Q: What does rev-vdW-DF2//PBE0-D3(BJ) give for the gas-phase reaction Ru(cymene)(chd) → Ru(cyclo[C(CH3)CHCHC(CHCH3)CHCH])(chd) + CH3 (chd: 1,3-cyclohexadiene, cymene: p-cymene) (remark: not checked against measurements)?
A: The heat of reaction, ΔH, at 298 K is 308.8 kJ mol⁻¹.